We ran DFT (r2SCAN) on La2Ru3Fe (R-3m) (remark: doubtful) and found that its lowest optical-branch frequency at the BZ center (negative for an imaginary mode) is 95.17 cm⁻¹.

We ran DFT (PBEsol) on PtZnSi4N4 (P42/mcm) and found that its lowest optical-branch frequency at the BZ center (negative for an imaginary mode) is -28.37 cm⁻¹, its mean electronic dielectric constant ε∞ is 4.848 and its long-wavelength refractive index n∞ averaged over polarisation directions is 2.202.

When CdLuNO (Pmma) is calculated with DFT (r2SCAN), the lowest optical-branch frequency at the BZ center (negative for an imaginary mode) is 57.99 cm⁻¹.

When ordered LiNbSe1.5S0.5 (P3m1) (-1.5% uniaxial strain along [11-20]) is calculated with DFT (PBEsol), the lowest optical-branch frequency at the BZ center (negative for an imaginary mode) is 48.89 cm⁻¹.